Computed values

r2SCAN gives Ca1 Nb1 O7 Si2 (C2) (remark: without LO-TO splitting) a top optical phonon of 1023 cm-1. r2SCAN+rVV10 predicts that InSbSe (Cm) (remark: without LO-TO splitting) has a top optical phonon of 214 cm-1. r2SCAN gives La3InS6 (P21212) (remark: without LO-TO splitting) a top optical phonon of 368 cm-1. r2SCAN gives CsAgAlF6 (Pnma) (remark: has imaginary modes; without LO-TO splitting) a top optical phonon of 660 cm-1. r2SCAN predicts that Co1 P1 Ta4 (P4/mcc) (remark: without LO-TO splitting) has a top optical phonon of 367 cm-1. r2SCAN+U predicts that quadruple perovskite YCu3Fe4O12 (Im-3) (remark: without LO-TO splitting) has a top optical phonon of 609 cm-1. r2SCAN predicts that As1 Ca1 P2 (P-1) (remark: without LO-TO splitting) has a top optical phonon of 451 cm-1. r2SCAN gives Cu1 Gd1 O3 (Pnma) (remark: without LO-TO splitting) a top optical phonon of 625 cm-1. r2SCAN gives Se4 V3 (C2/m) (remark: without LO-TO splitting) a top optical phonon of 286 cm-1. r2SCAN gives Ag1 Au1 F4 (I4/mcm) (remark: without LO-TO splitting) a top optical phonon of 553 cm-1. r2SCAN predicts that triclinic RbNbO3 (remark: without LO-TO splitting) has a top optical phonon of 879 cm-1. r2SCAN gives full-Heusler Co2FeAl (remark: without LO-TO splitting) a top optical phonon of 363 cm-1. r2SCAN predicts that stranskiite (CuZn2(AsO4)2) (remark: without LO-TO splitting) has a top optical phonon of 871 cm-1. r2SCAN predicts that H2 Li1 N1 Sr2 (Pnma) (remark: without LO-TO splitting) has a top optical phonon of 875 cm-1. r2SCAN gives Sr2CuFeO3S (P4/nmm) (remark: without LO-TO splitting) a top optical phonon of 628 cm-1. r2SCAN+U gives Tl3TiF6 (Immm) (remark: has imaginary modes; without LO-TO splitting) a top optical phonon of 516 cm-1. r2SCAN predicts that filled skutterudite BaFe4Sb12 (remark: has imaginary modes; without LO-TO splitting) has a top optical phonon of 252 cm-1. r2SCAN predicts that NaAlH3BP2O10 (C2/c) (remark: has imaginary modes; without LO-TO splitting) has a top optical phonon of 3571 cm-1. r2SCAN+U predicts that GdCrO4 (I4122) (remark: without LO-TO splitting) has a top optical phonon of 884 cm-1. r2SCAN+U predicts that Cu2ScCrO4 (P-3m1) (remark: without LO-TO splitting) has a top optical phonon of 747 cm-1. r2SCAN gives Tb2O(SeO3)2 (P42/ncm) (remark: without LO-TO splitting) a top optical phonon of 828 cm-1. r2SCAN predicts that chalcopyrite BeSiN2 (I-42d) (remark: without LO-TO splitting) has a top optical phonon of 902 cm-1. r2SCAN+U gives F6 In1 Mn1 Sc1 (P312) (remark: without LO-TO splitting) a top optical phonon of 480 cm-1. r2SCAN+U gives Fe1 Mn2 O12 P3 (C2/c) (remark: without LO-TO splitting) a top optical phonon of 1210 cm-1.